formula  symmetry  case  method  result
Ru<sub>2</sub>PtNi<sub>9</sub>  P4/mmm, No. 123  -  PET-OMat-S (machine-learned potential)  E<sub>f</sub> 0.07 eV per atom
SnNCl  P3m1, No. 156  -  HSE06@PBE  theoretical lowest direct bandgap 1.919 eV
WPt  Pmma, No. 51  -3% biaxial strain in the (100) plane, other dimensions held  DFT (PBE)  D(E) averaged from about 0.2 eV below to about 0.2 eV above E<sub>F</sub> 0.641 states/eV per atom; mean magnitude of the group velocity on the Fermi surface 4.139 10⁵ m/s; total energy per atom referenced to zero strain 69.11 meV per atom; average in-plane normal stress (+ tensile, − compressive) -25.69 GPa
HfW2MoN4  P-3m1  +1.5% biaxial strain in the (10-10) plane  MACE-MPA-0 (machine-learned potential)  total energy per atom referenced to zero strain 9.156 meV per atom; average in-plane normal stress (+ tensile, − compressive) 9.198 GPa
Na<sub>2</sub>H<sub>6</sub>SnO<sub>6</sub>  -  two-dimensional (2D) nanosheet  DFT (PBEsol)  CBM effective mass 0.58 mₑ
GdScAlN<sub>3</sub>  Imm2, No. 44  -  DFT-LDA  highest spin magnetic moment among all atomic sites 6.737 μB
ordered CdS<sub>0.5</sub>Te<sub>0.5</sub>  C2/m, No. 12  -  DFT (PBE)  V/N 25.3 A^3/atom
galena (PbS)  Fm-3m  +1.2% shear strain between [001] and [110]  optB86b-vdW  frequency of the lowest Γ-point optical mode (negative values denote imaginary frequencies) 79.25 cm^-1
BaSrHf2O6  P4/mmm  +2% uniaxial strain along [110]  DFT (PBEsol)  CBM effective mass 0.45 mₑ
Sr3Co2Au6Sn3  C2/m  -  DFT (PBE)  highest spin magnetic moment among all atomic sites 1.420 μB
Mg2HfSiO6  Cc  -  MACE-MPA-0 (machine-learned potential)  polycrystalline shear modulus in the Voigt-Reuss-Hill approximation 49.75 GPa; polycrystalline Young's modulus (Hill) 128.1 GPa; Poisson's ratio ν<sub>H</sub> in the Hill approximation 0.287; polycrystalline P-wave velocity 5.769 km s⁻¹; polycrystalline transverse sound velocity 3.151 km s⁻¹; Debye temperature from elastic wave velocities 461.7 K
PdNiGe  P63/mmc  -  SevenNet-l3i5 (machine-learned potential)  frequency of the lowest Γ-point optical mode (negative values denote imaginary frequencies) -52.46 cm^-1